Calculated properties

compound & symmetry & functional & frequency of the lowest Γ-point optical mode (negative values denote imaginary frequencies) [cm-1] \\
\hline
Ta$_{3}$VC$_{2}$ & P6$_{3}$/mmc, no. 194 & MACE-MPA-0 (machine-learned potential) & 26.37 \\
In$_{6}$AlPAs$_{6}$ & Cm, no. 8 & SevenNet-0+D3(BJ) (machine-learned potential) & 39.03 \\